Within SevenNet-0 (machine-learned potential), ordered Cs0.5Rb0.5AuH3 [I-4m2] is found to have a heat of formation of -0.10 eV per atom.

Within PET-OMAD-S (machine-learned potential), Au2In3Sb [R3m] is found to have a heat of formation of -0.17 eV per atom.

Within RPA@r2SCAN, LaFeSi3 [I4mm] is found to have a heat of formation of -0.49 eV per atom.

Within AM05, Zr2Ru3PtSi3 [Amm2] (remark: doubtful: it includes the strain energy of another functional's geometry) is found to have a heat of formation of -0.84 eV per atom.

Within r²SCAN, Pt2SO [Fmmm] is found to have a heat of formation of -0.42 eV per atom.

YScRuAg [P4mm] was studied in HSE, where its heat of formation equals -0.54 eV per atom.

Zr2InZn [P4/mmm] was studied in BLYP, where its heat of formation equals -0.23 eV per atom.

Within rev-vdW-DF2, TeSePtS6 [Cm] is found to have a heat of formation of -0.13 eV per atom.

Within AM05, L12 Ni3Sn [Pm-3m] is found to have a heat of formation of -0.25 eV per atom. In the lab, Ni3Sn (LT, P63/mmc) shows a formation enthalpy of -99.6 kJ/mol (298 K, nominal composition Ni0.74Sn0.26, tin solution calorimetry).

Cu2InBTe2Se2 [P1] was studied in optB88-vdW (remark: doubtful: it includes the strain energy of another functional's geometry), where its heat of formation equals -0.12 eV per atom.

Within RPA@r2SCAN, TiW2 [I4/mmm] is found to have a heat of formation of 0.01 eV per atom.

LaCuPdIn [R3m] was studied in LAK (remark: doubtful: it includes the strain energy of another functional's geometry), where its heat of formation equals -0.51 eV per atom.

NbFe4Au [F-43m] was studied in GGA-PBEsol, where its heat of formation equals -0.14 eV per atom.

W3Ag [Pm-3m] was studied in MS0, where its heat of formation equals 0.51 eV per atom.

Within r2SCAN+SOC, CaZn2Ga4 [I4/mmm] is found to have a heat of formation of -0.20 eV per atom.

Within vdW-DF3-opt2, AgGaSTe [I212121] is found to have a heat of formation of -0.36 eV per atom.

KY2F7 [Cmmm] was studied in mBEEF, where its heat of formation equals -4.19 eV per atom.

TiSiC2 [P63mc] was studied in GGA-PBEsol, where its heat of formation equals -0.10 eV per atom.

ZrAgGa2 [P4/mmm] was studied in PET-OMAD-S (machine-learned potential), where its heat of formation equals -0.44 eV per atom.

BaCu2Al [R-3m] was studied in RPA@r2SCAN, where its heat of formation equals -0.21 eV per atom.

Within r²SCAN, CaCu3B2 [P6/mmm] is found to have a heat of formation of 0.14 eV per atom.

AuAg [P4/nmm] was studied in GGA-PBEsol, where its heat of formation equals -0.03 eV per atom. As measured, Ag0.5Au0.5 (alloy, Fm-3m) has a formation enthalpy of -0.95 kcal/mol (solid solution).

Within DFT-LDA, Ag3Sn4 [R-3m] (remark: doubtful: it includes the strain energy of another functional's geometry) is found to have a heat of formation of 0.01 eV per atom.

Zn6S2Te3Se [Cm] was studied in PET-MAD-S 1.6 (machine-learned potential), where its heat of formation equals -0.72 eV per atom.

Within GGA-PBEsol, Pb4HgS3Se2 [R3m] is found to have a heat of formation of -0.45 eV per atom.

Cu2TlAlSeS3 [P1] was studied in r²SCAN, where its heat of formation equals -0.61 eV per atom.

ZrRhPdCu [Pmmm] was studied in PET-OMat-S (machine-learned potential), where its heat of formation equals -0.65 eV per atom.

Within r2SCAN+D3(BJ)-ATM, ordered Cs0.5Li0.5I [Immm] (remark: doubtful: it includes the strain energy of another functional's geometry) is found to have a heat of formation of -1.77 eV per atom.

Within PET-OMat-S (machine-learned potential), Ca2LaLu [P4mm] is found to have a heat of formation of 0.06 eV per atom.

InGa2Te2Se [Cm] was studied in rev-vdW-DF2 (remark: doubtful: it includes the strain energy of another functional's geometry), where its heat of formation equals -0.37 eV per atom.

Within r²SCAN, Ba2MgS2I2 [I4/mmm] is found to have a heat of formation of -2.16 eV per atom.

Sc3CuAl2 [P4/mmm] was studied in GGA-PBEsol, where its heat of formation equals -0.40 eV per atom.